DFT results

monoclinic lithium azide (space group C2/m), gap: G0W0
functional: G₀W₀@r2SCAN
calculated minimum direct G0W0 band gap without excitonic effects: 7.83 eV

VSbO4 (space group C2/c), gap: G0W0
functional: G₀W₀@r2SCAN
calculated minimum direct G0W0 band gap without excitonic effects: 3.61 eV

monoclinic calcium silicon nitride (space group Cc), gap: G0W0
functional: G₀W₀@r2SCAN
calculated minimum direct G0W0 band gap without excitonic effects: 6.03 eV